Calculated properties

We ran SevenNet-l3i5 (machine-learned potential) on Sr4OSe3 [R-3m, #166] and found that its elastic constant C44 is 32.42 GPa, its Poisson's ratio (Hill average) is 0.314, its longitudinal speed of sound in a polycrystal is 4.005 km/s, its transverse speed of sound in a polycrystal is 2.088 km/s and its elastic Debye temperature is 230.5 K.
We ran DFT-PBEsol on Ti2MoRu intermetallic [Fm-3m, #225] and found that its elastic constant C44 is 58.56 GPa, its Poisson's ratio (Hill average) is 0.343, its longitudinal speed of sound in a polycrystal is 6.102 km/s, its transverse speed of sound in a polycrystal is 2.987 km/s and its elastic Debye temperature is 408.3 K.